DFT results

When ordered GaTe$_{0.25}$Se$_{0.75}$ (P3m1) (uniaxial strain ∥ [11-20]: +2.4%) is calculated with r²SCAN+rVV10, the frequency of the lowest Γ-point optical mode (negative values denote imaginary frequencies) is 28.70 cm⁻¹.

We ran PET-OMat-S (machine-learned potential) on BaScSiH (P3m1) (at the lattice parameters of BaAlSiH) and found that its frequency of the lowest Γ-point optical mode (negative values denote imaginary frequencies) is 130.9 cm⁻¹.

When BaCdPF (P4/nmm) is calculated with DFT-PBEsol, the frequency of the lowest Γ-point optical mode (negative values denote imaginary frequencies) is 58.85 cm⁻¹.

When ordered Ge$_{0.5}$Si$_{2.5}$N$_4$ (I-4) ((100)-plane biaxial strain: +4.5%, cell clamped out of plane) is calculated with DFT-PBEsol, the frequency of the lowest Γ-point optical mode (negative values denote imaginary frequencies) is 217.1 cm⁻¹, the ⟨ε$_∞$⟩ is 5.194 and the directionally averaged long-wavelength refractive index is 2.279.

When magnesium phosphide (P-3m1) ((0001) biaxial strain, ε = +0.5%) is calculated with DFT-PBEsol, the frequency of the lowest Γ-point optical mode (negative values denote imaginary frequencies) is 159.0 cm⁻¹, the ⟨ε$_∞$⟩ is 9.338 and the directionally averaged long-wavelength refractive index is 3.056.

We ran DFT (r2SCAN) on AlB$_3$P$_4$ (P-43m) and found that its frequency of the lowest Γ-point optical mode (negative values denote imaginary frequencies) is 229.5 cm⁻¹.

We ran MACE-MPA-0 (machine-learned potential) on ordered In$_{0.5}$Ga$_{1.5}$O$_3$ (Cm) and found that its frequency of the lowest Γ-point optical mode (negative values denote imaginary frequencies) is 66.85 cm⁻¹.

We ran MACE-MPA-0 (machine-learned potential) on GaCu$_3$ (Pm-3m) and found that its frequency of the lowest Γ-point optical mode (negative values denote imaginary frequencies) is 139.5 cm⁻¹.

We ran DFT-PBE on HgSnSTe (P4/mmm) and found that its frequency of the lowest Γ-point optical mode (negative values denote imaginary frequencies) is -113.9 cm⁻¹.

We ran PET-OMat-S (machine-learned potential) on MoRuPt₄Si₆ (Pm) and found that its frequency of the lowest Γ-point optical mode (negative values denote imaginary frequencies) is 44.07 cm⁻¹.

When ordered Zr$_{0.5}$Hf$_{0.5}$H$_2$ (C2/m) is calculated with MACE-MPA-0 (machine-learned potential) (remark: doubtful: it relaxed to a cell whose proportions differ from the given one's by over 8%), the frequency of the lowest Γ-point optical mode (negative values denote imaginary frequencies) is 84.04 cm⁻¹.

When SnGe$_2$SiO$_8$ (P2/m) ((001) biaxial strain, ε = -1%) is calculated with DFT-PBEsol, the frequency of the lowest Γ-point optical mode (negative values denote imaginary frequencies) is 142.4 cm⁻¹, the ⟨ε$_∞$⟩ is 4.215 and the directionally averaged long-wavelength refractive index is 2.053.

We ran DFT (LDA) on SnSi$_5$ (P3m1) and found that its frequency of the lowest Γ-point optical mode (negative values denote imaginary frequencies) is 70.10 cm⁻¹.

When CsCuO2 (Cmcm) (-1.5% biaxial strain in the (001) plane) is calculated with DFT-PBEsol, the frequency of the lowest Γ-point optical mode (negative values denote imaginary frequencies) is 51.32 cm⁻¹.

We ran PET-OMat-S (machine-learned potential) on Ag$_3$Ga$_5$ (Amm2) and found that its frequency of the lowest Γ-point optical mode (negative values denote imaginary frequencies) is 34.25 cm⁻¹.

When TiSi (Cmmm) (+1.12% shear strain between [010] and [001]) is calculated with PET-OMAD-S (machine-learned potential), the frequency of the lowest Γ-point optical mode (negative values denote imaginary frequencies) is 188.4 cm⁻¹.